PET-OMAD-S (machine-learned potential) run on Sn3Cu2Au(110) slab (space group C2/m), 8.2 Å film finished: specific surface energy = 0.86 J m-2
SevenNet-l3i5 (machine-learned potential) run on PZT 50/50 (Pb2ZrTiO6) (space group P4/mmm) finished: E_f = -2.32 eV/atom
GGA-PBEsol run on aluminium sulfide (Al2S3) (space group R-3c), neutral S interstitial, 30-atom cell finished: calculated width of the largest electronic gap close to E_F = 1.530 eV, calculated E_gap (HOMO-LUMO) = 1.530 eV [expt.: undoped Al2S3 (wurtzite): band gap = 4.1 eV (298 K)]
GGA-PBEsol run on titanium monosilicide (TiSi) (space group Cmmm) finished: density of electronic states g(E) within roughly 0.4 eV on either side of the Fermi level = 0.598 states/eV per atom
GGA-PBE run on Mo2S2SeTe, Fe replacing Mo (next to 3 S, 2 Se and 1 Te) in a sheet, 8.33% Fe (remark: doubtful) finished: ionization potential (IP) = 4.20 eV
r²SCAN run on PtPdTe2 (space group Pm) finished: density of electronic states g(E) within roughly 0.4 eV on either side of the Fermi level = 0.192 states/eV per atom
r²SCAN run on face-centered cubic barium metal(111) slab, 7.1 Å film finished: calculated band-gap energy = 0.00 eV [expt.: bulk Ba (bcc, Im-3m): band gap = 0 eV (a metal, no gap)]
GGA-PBE run on greenockite (cadmium sulphide), (11-20) surface plane, 12.6 Å film finished: calculated direct band gap = 1.623 eV [expt.: bulk CdS (P63mc): band gap = 2.42 eV (bulk)]
GGA-PBE run on titanium(III) oxyfluoride (TiOF) (space group R-3m) finished: net magnetic moment μ = 0.33 μB per atom
WC run on Ge2SiC (space group P3m1), (11-20) surface, 8.8 Å film finished: density of electronic states g(E) within roughly 0.2 eV on either side of the Fermi level = 0.092 states/eV per atom
GGA-PBEsol run on PdTiSi2(100) slab (space group Pmn21), 5.9 Å film finished: nearest-neighbor distance averaged over all atoms = 2.487 angstrom, distance between the top and bottom atomic planes of the slab = 4.146 angstrom, minimum atomic pair distance r_min = 2.433 angstrom
PET-OMat-S+D3(BJ) (machine-learned potential) run on HfSSe (space group P3m1), 2D form, 1 layer finished: E_f = -1.42 eV/atom